1. SnCaNaSbO₆ [R3̄, rhombohedral]: DFT-r2SCAN computed band gap 3.60 eV
2. CaAg6O8 [Pm-3]: DFT-r2SCAN volume 13.6 Å³ per atom